PBEsol run on Ti4InMgC2 in P-6m2 finished: K0 = 118 GPa
LDA run on GaAl2PAs2 in I-4m2 finished: K0 = 81 GPa
r2SCAN run on TaNi in P21/m finished: K0 = 224 GPa
PBEsol run on Ca2PbS3 in P-3m1 finished: K0 = 61 GPa
PET-OMAD-S+D3(BJ) (machine-learned potential) run on Sn2GeS2Se4 in P3m1 (remark: doubtful: it relaxed to a cell whose proportions differ from the given one's by over 8%) finished: K0 = 47 GPa
PET-OMat-S (machine-learned potential) run on Pd2CuIn in I4/mmm finished: K0 = 135 GPa
PBEsol run on LuTiGa in P4/nmm finished: K0 = 87 GPa
PET-OMAD-S (machine-learned potential) run on CdHg4Te5 in I-4 finished: K0 = 38 GPa
r2SCAN run on GdTeCl in P4/nmm finished: K0 = 65 GPa
PBEsol run on ScGeTe in P4/nmm finished: K0 = 74 GPa
PBEsol run on HfTa3Pd2Sb6 in Fmm2 finished: K0 = 136 GPa
GFN1-xTB (tight binding) run on GaAl3P3Sb in Cm finished: K0 = 71 GPa
PBEsol run on HfZr5Al3N3 in Cm finished: K0 = 151 GPa
rVV10 run on Ge3S4Se2 in C2/m finished: K0 = 39 GPa
PET-MAD-S 1.6+D3(BJ) (machine-learned potential) run on HgZn5Se6 in P3m1 finished: K0 = 60 GPa
EAM (force field) run on Pd7Al in Fm-3m finished: K0 = 173 GPa